Calculations on cyclo[CH2CH2CH2CHCH] adsorbed on Al-terminated D0₂₃-ZrAl3(110) with detailed balance with unit sticking on rev-vdW-DF2 (remark: this method missed its lab check on binding energies) yield a log10(k_des/s⁻¹) at 200 °C of 7.6, a log10(k_des/s⁻¹) at 300 °C of 9.3 and a log10(k_des/s⁻¹) at 400 °C of 10.5. Calculations on CH3CH2CH2N(CH3)CH3 adsorbed on Al-terminated Ni2Al3(10-11) with detailed balance with unit sticking on rev-vdW-DF2 (remark: this method missed its lab check on binding energies) yield a log10(k_des/s⁻¹) at 200 °C of 6.5, a log10(k_des/s⁻¹) at 300 °C of 8.3 and a log10(k_des/s⁻¹) at 400 °C of 9.6.